Computed values

InGa3O6 (space group R-3, #148), ordering with R-3 symmetry, 50% of pairs unlike
functional: GFN1-xTB (tight binding)
energy relative to the R3 order: 6.552 meV/atom